* ZrSe2I2 (space group C2/m): HSE06+D3 V/N 33.5 Å³/atom